Formula; Case; Theory; Remark; Zn 2p core-level shift (CLS) from the mean Zn binding energy in the pristine film [eV]
amorphous InGaZnO4 quenched at 270 K/ps; "Zn atom (neighbours O at 1.91, 1.93 and 2.09 Å; H at 1.72 Å; nearest metal In at 3.16 Å; 1.72 Å from the defect) at an O vacancy holding one H (charge +1; as H on metal; the missing O was bonded to 2 In and 1 Zn; nearest metals Zn at 1.9 Å, In at 2.1 Å, In at 2.3 Å, Ga at 3.2 Å and Ga at 3.3 Å)"; LAK ΔSCF on r2SCAN geometries; "not checked against measurements; a learned potential made the glass; without the cell's charged background, about 0.2 eV higher per unit of positive charge"; -0.11